1. excess fluorine atom in a-Ti42C17N41, in one cell, at the highest saddle of the easiest endless path, with nearby atoms Ti 1.97, Ti 2.23, N 2.37 Å away, without zero-point energy: PBEsol on rescaled r²SCAN geometries (remark: not checked against measurements; for H in metallic glasses such barriers are mostly above the measured ones; a learned potential made the glass) overall activation barrier per atom for permeation from F2 in the gas phase -1.44 eV, Ea,diff 2.74 eV
2. an extra B atom in amorphous Ta4N5, in one cell, at the highest saddle of the easiest endless path, with nearby atoms N 1.44, N 1.55, Ta 2.41, Ta 2.47, Ta 2.71 Å away, without zero-point energy: PBEsol on rescaled r²SCAN geometries (remark: not checked against measurements; for H in metallic glasses such barriers are mostly above the measured ones; a learned potential made the glass) E_perm per atom vs. α-rhombohedral B 1.66 eV
3. excess oxygen atom in a-Cu50Zr50, in one cell, at the highest saddle of the easiest endless path, with nearby atoms Zr 2.04, Zr 2.05, Zr 2.06, Cu 2.07 Å away, without zero-point energy: PBEsol on rescaled r²SCAN geometries (remark: not checked against measurements; for H in metallic glasses such barriers are mostly above the measured ones; a learned potential made the glass) activation energy for permeation per atom relative to triplet O2 gas -3.67 eV, Ea,diff 2.04 eV
4. excess carbon atom in a-Ti47N33O20, mean over cells, without zero-point energy: r2SCAN meta-GGA (remark: not checked against measurements; an unconverged hop may be higher; the chain of hops may not join up in DFT; for H in metallic glasses such barriers are mostly above the measured ones; a learned potential made the glass) activation energy of permeation per atom, from diamond 3.48 eV